First-principles data

Formula	Space group	System	Theory	Remark	Result
(10-14) surface of CoCl2 with one extra CoCl2 unit	-	added Co atom (originally bonded to 4 Cl) carrying 2 H (the surface has 2 Cl fewer), cell area 1.49 nm²	r2SCAN+rVV10	a state may be metastable; another spin state is close in energy	Co Bader charge 0.82 e; combined Bader charge of the ligands -0.36 e; displacement of the Co atom away from the surface -2.66 Å; shortest bond distance from the Co atom to the surface 2.19 Å; CN of Co to the surface (remaining bonds, excluding ligands) 4
ordered In0.25Al0.75P	P-43m	Co_Al, alloy with ordered site occupancies	r²SCAN	-	Q_Bader(Co), q = +1 0.47 e; Q_Bader(Co), q = -1 0.66 e